[MACE-MPA-0 (machine-learned potential)] NbMo7 (space group P4/mmm), at 20 GPa: average volume per atom = 15.1 A^3/atom
[HSE06+D3] SiHBr3 (space group P63, #173), at 4 GPa: average volume per atom = 23.4 A^3/atom
[PET-OMAD-S (machine-learned potential)] Ti2CuAl2 (space group R3m), -2% uniaxial strain along [0001]: average volume per atom = 15.3 A^3/atom
[PBEsol] Mg3MoN4 (space group Pmn21, #31): average volume per atom = 12.7 A^3/atom